First-principles data

cubic LiFeIr2 (#225), V_Fe× defect, Fe-rich; r2SCAN; defect formation energy 3.02 eV
Gd(OH)Se (P21/m), neutral Gd vacancy, Gd-rich; r2SCAN; defect formation energy 8.43 eV